First-principles data

Formula; Space group; Method; Remark; Result
PdBaO3; #186; SevenNet-0 (machine-learned potential); -; "Voigt–Reuss–Hill shear modulus 22.76 GPa; Young's modulus (Voigt–Reuss–Hill average) 59.42 GPa; elastic constant C11 101.3 GPa; elastic constant C12 41.13 GPa; elastic constant C13 23.22 GPa; elastic constant C33 84.88 GPa"
AgBa4LiC2O10; #121; PBEsol; -; "Voigt–Reuss–Hill shear modulus 30.64 GPa; Young's modulus (Voigt–Reuss–Hill average) 80.64 GPa; elastic constant C11 141.8 GPa; elastic constant C12 44.04 GPa; elastic constant C13 44.93 GPa"
AlZnCu4TiSc; #123; PET-OMAD-S (machine-learned potential); -; "Voigt–Reuss–Hill shear modulus 47.62 GPa; Young's modulus (Voigt–Reuss–Hill average) 125.9 GPa; elastic constant C11 208.2 GPa; elastic constant C12 43.16 GPa; elastic constant C13 103.1 GPa; elastic constant C33 147.5 GPa"
Ni2ScP2; #164; PET-OMAD-S (machine-learned potential); -; "Voigt–Reuss–Hill shear modulus 59.55 GPa; Young's modulus (Voigt–Reuss–Hill average) 155.9 GPa; elastic constant C11 223.2 GPa; elastic constant C12 99.53 GPa; elastic constant C13 89.40 GPa; elastic constant C33 219.0 GPa"
Hg3MgSe3Te; #25; PBEsol; -; "Voigt–Reuss–Hill shear modulus 13.56 GPa; Young's modulus (Voigt–Reuss–Hill average) 37.12 GPa; Hill-averaged Poisson ratio 0.369; polycrystalline longitudinal elastic wave velocity v_l 3.059 km/s; polycrystalline transverse sound velocity 1.395 km/s; elastic-constant Debye temperature T_D 151.5 K"
SrCaNCl; R-3m; PBEsol; -; "Voigt–Reuss–Hill shear modulus 35.74 GPa; Young's modulus (Voigt–Reuss–Hill average) 88.97 GPa; elastic constant C11 113.8 GPa; elastic constant C12 35.50 GPa; elastic constant C13 30.43 GPa"
Ga2Mn2La; #139; MACE-MPA-0 (machine-learned potential); not the ground state; "Voigt–Reuss–Hill shear modulus 29.90 GPa; Young's modulus (Voigt–Reuss–Hill average) 78.14 GPa; elastic constant C11 89.99 GPa; elastic constant C12 39.30 GPa; elastic constant C13 64.70 GPa; elastic constant C33 113.3 GPa"
InHg2AgS4; #8; PET-OMat-S (machine-learned potential); -; "Voigt–Reuss–Hill shear modulus 15.59 GPa; Young's modulus (Voigt–Reuss–Hill average) 42.22 GPa; Hill-averaged Poisson ratio 0.354; polycrystalline longitudinal elastic wave velocity v_l 3.397 km/s; polycrystalline transverse sound velocity 1.617 km/s; elastic-constant Debye temperature T_D 182.4 K"